First-principles data

We ran rev-vdW-DF2//r²SCAN+rVV10 on SiMe3Cl adsorbed on hydroxylated monoclinic HfO2(001), with 7.6 bridging OH per nm² (coverage 0.95 per nm², reacted: split into SiC3H9 (on O) and Cl (on Hf), 1 Si-Cl bond opened) (remark: not checked against measurements; other products may be lower) and found that its reactive adsorption energy from the gas (negative if exothermic) is -1.07 eV. We ran RPBE-D3//r²SCAN+rVV10 on MoO2Cl2 on the OH/H-terminated Si0.5Ge0.5(100) surface (OH on each dimer's Si, H on its Ge, on alternate sides of the row) (coverage 0.82 per nm², reacted: split into MoOCl2 (on Ge and H) and O (on Ge and Si), 1 Mo-O bond opened) (remark: not checked against measurements; one random arrangement of the alloy; other products may be lower) and found that its reactive adsorption energy from the gas (negative if exothermic) is -0.63 eV. When H2O adsorbed at the bare (10-10) facet of AlN (coverage 1.08 per nm², reacted: split into OH (on Al) and H (on N), 1 O-H bond opened) is calculated with rev-vdW-DF2//r²SCAN+rVV10 (remark: not checked against measurements), the reactive adsorption energy from the gas (negative if exothermic) is -2.93 eV. We ran ωB97M-V//r²SCAN+rVV10 on O3 adsorbed on amorphous SiO2 with 2.1 OSiMe3 and 2.1 OH per nm² (coverage 0.69 per nm², reacted: CH3O3 (with CH3 from the surface, on Si)) (remark: not checked against measurements; one small patch, and a learned potential made the glass; the surface is metastable, as it has a lower form; other products may be lower) and found that its reactive adsorption energy from the gas (negative if exothermic) is -3.38 eV. When SiF4 on clean monoclinic ZrO2(-111) (coverage 0.75 per nm², reacted: split into SiF3 (on O and Zr) and F (on Zr), 1 Si-F bond opened) is calculated with HSE06-D3//r²SCAN+rVV10 (remark: not checked against measurements; other products may be lower), the reactive adsorption energy from the gas (negative if exothermic) is -2.23 eV. When an otherwise bare RuAl(110) slab with adsorbed InMe3 (coverage 1.00 per nm², reacted: split into InCH3 (on Al and Ru) and 2 × CH3 (on Al and Ru), 2 In-C bonds opened) is calculated with r²SCAN+rVV10 (remark: this method missed its lab check; other products may be lower), the reactive adsorption energy from the gas (negative if exothermic) is -3.69 eV. When XeF2 adsorbed on H-terminated 4H-SiC(0001), with one H on each top Si atom (coverage 1.02 per nm², reacted: split into Xe (unbound), HF (with H from the surface, unbound) and F (on Si), 2 Xe-F bonds opened) is calculated with rev-vdW-DF2//r²SCAN+rVV10 (remark: not checked against measurements; other products may be lower), the reactive adsorption energy from the gas (negative if exothermic) is -5.48 eV. When hexafluorobutadiene adsorbed on Si(100)-(2×1), with one NH2 and one H on each dimer, and every NH2 on the same side of the row (coverage 0.85 per nm², reacted: C4H4N2F6 (with H4N2 from the surface, on Si)) is calculated with RPBE-D3//r²SCAN+rVV10 (remark: not checked against measurements; other products may be lower), the reactive adsorption energy from the gas (negative if exothermic) is -0.65 eV. When EtSH adsorbed on hydroxylated wurtzite ZnO(10-10), with 3.0 terminal OH, 3.0 bridging OH and 3.0 H2O per nm² (coverage 0.75 per nm², reacted: split into C2H5S (on Zn) and OH2 (with OH from the surface, unbound), 1 S-H bond opened) is calculated with HSE06-D3//r²SCAN+rVV10 (remark: not checked against measurements; other products may be lower), the reactive adsorption energy from the gas (negative if exothermic) is -1.00 eV. We ran r²SCAN+rVV10 on Co(CO)3(NO) adsorbed on bare C54-TiSi2(001) (coverage 0.64 per nm², reacted: split into CoC3O3 (on Si and Ti), N (on Si and Ti) and O (on Si and Ti), 1 Co-N and 1 N-O bonds opened) (remark: not checked against measurements; the thin slab distorts; the surface is metastable, as it has a lower form; other products may be lower) and found that its reactive adsorption energy from the gas (negative if exothermic) is -8.02 eV. When ZrCp(NMe2)3 adsorbed on amorphous Al2O3 with 7.2 OH per nm² (coverage 0.45 per nm², reacted: ZrC11H24N3 (with H from the surface, on O)) is calculated with rev-vdW-DF2//r²SCAN+rVV10 (remark: not checked against measurements; one small patch, and a learned potential made the glass; the surface is metastable, as it has a lower form; other products may be lower), the reactive adsorption energy from the gas (negative if exothermic) is -2.15 eV. We ran r²SCAN+rVV10 on amorphous InGaZnO4 bearing 6.9 OH per nm², with adsorbed GaCl3 (coverage 0.86 per nm², reacted: split into GaCl2 (on O) and Cl (on Zn), 1 Ga-Cl bond opened) (remark: not checked against measurements; one small patch, and a learned potential made the glass; counts from the monomer, though the vapour can be largely dimers; the surface is metastable, as it has a lower form; other products may be lower) and found that its reactive adsorption energy from the gas (negative if exothermic) is -2.64 eV. We ran HSE06-D3//r²SCAN+rVV10 on AlMe3 adsorbed on fluorinated anatase TiO2(001), with 4.7 terminal F per nm² (coverage 0.78 per nm², reacted: split into AlCH3 (on F and O) and C2H6 (unbound), 2 Al-C bonds opened and 1 C-C bond formed) (remark: not checked against measurements; electrons probably enter the slab's conduction band, so it's sensitive to the cell and method; the real surface's reconstruction is left out; counts from the monomer, though the vapour can be largely dimers; other products may be lower) and found that its reactive adsorption energy from the gas (negative if exothermic) is -2.49 eV. We ran r²SCAN+rVV10 on SiMe3(OMe) adsorbed on Mo(110), with half a layer of O in threefold hollows (2×1) (coverage 0.89 per nm², reacted: split into SiC3H9 (on O) and CH3O (on Mo), 1 Si-O bond opened) (remark: not checked against measurements; other products may be lower) and found that its reactive adsorption energy from the gas (negative if exothermic) is -2.00 eV. We ran rev-vdW-DF2//r²SCAN+rVV10 on WOCl4 adsorbed on bare Ge(100), with buckled dimers (p(2×2)) (coverage 0.78 per nm², reacted: split into WOCl3 (on Ge) and Cl (on Ge), 1 W-Cl bond opened) (remark: the same calculation in r2SCAN+rVV10 missed its lab check; other products may be lower) and found that its reactive adsorption energy from the gas (negative if exothermic) is -2.02 eV. When adsorbed O3 on bare Ru(0001) (coverage 0.99 per nm², reacted: split into 3 × O (on Ru), 2 O-O bonds opened) is calculated with vdW-DF2 (remark: the same calculation in r2SCAN+rVV10 missed its lab check), the reactive adsorption energy from the gas (negative if exothermic) is -9.70 eV. When MeCHO adsorbed on amorphous Si3N4 with 4.3 NH2 and 4.3 NH per nm² (coverage 0.86 per nm², reacted: its O on 1 Si, 1 of its C on 1 N, inserted into a surface bond, and in the surface 1 Si-N bond opened) is calculated with RPBE-D3//r²SCAN+rVV10 (remark: not checked against measurements; one small patch, and a learned potential made the glass; the surface is metastable, as it has a lower form; other products may be lower), the reactive adsorption energy from the gas (negative if exothermic) is -1.21 eV. We ran RPBE on H2S adsorbate on a clean CoSi2(111) substrate ending in a Si/Co/Si trilayer (coverage 0.91 per nm², reacted: split into SH (on Co and Si) and H (on Co), 1 S-H bond opened) (remark: not checked against measurements; other products may be lower) and found that its reactive adsorption energy from the gas (negative if exothermic) is -1.20 eV. We ran rev-vdW-DF2 on COS adsorbed on bare W(110) (coverage 0.88 per nm², reacted: split into CO (on W) and S (on W), 1 S-C bond opened) (remark: the same calculation in r2SCAN+rVV10 missed its lab check; other products may be lower) and found that its reactive adsorption energy from the gas (negative if exothermic) is -4.55 eV. When atomic O adsorbed on GaAs(100)-(2×2), ending in As dimers with one H each (coverage 0.78 per nm², reacted: OH (with H from the surface, on As)) is calculated with r²SCAN+rVV10 (remark: not checked against measurements; other products may be lower), the reactive adsorption energy from the gas (negative if exothermic) is -4.93 eV. We ran r²SCAN+rVV10 on Zr(NMe2)4 adsorbed on TiN(111), with a full layer of O in the places of the next N (coverage 0.68 per nm², reacted: split into ZrC6H18N3 (on O) and C2H6N (on Ti), 1 Zr-N bond opened) (remark: not checked against measurements; an idealized termination; other products may be lower) and found that its reactive adsorption energy from the gas (negative if exothermic) is -2.82 eV. When EtSH adsorbed on bare β-Ga2O3(010) (coverage 0.73 per nm², reacted: split into C2H5S (on Ga) and H (on O), 1 S-H bond opened) is calculated with HSE06-D3//r²SCAN+rVV10 (remark: not checked against measurements; the surface is metastable, as it has a lower form; other products may be lower), the reactive adsorption energy from the gas (negative if exothermic) is -3.06 eV. We ran rev-vdW-DF2 on adsorbed Mn2(CO)10 on bare Cu(111) (coverage 0.67 per nm², reacted: split into 2 × MnC5O5 (on Cu), 1 Mn-Mn bond opened) (remark: the same calculation in r2SCAN+rVV10 missed its lab check; other products may be lower) and found that its reactive adsorption energy from the gas (negative if exothermic) is -1.62 eV. We ran HSE06-D3//r²SCAN+rVV10 on Hf(NMe2)4 adsorbed on GaN(0001), with OH on three in four of the top Ga atoms and H2O on the rest (coverage 0.95 per nm², reacted: split into HfC6H19N3 (with H from the surface, on O) and C2H7N (with H from the surface, unbound), 1 Hf-N bond opened) (remark: not checked against measurements; the slab has an unscreened polarization field; the surface is metastable, as it has a lower form; other products may be lower) and found that its reactive adsorption energy from the gas (negative if exothermic) is -3.33 eV.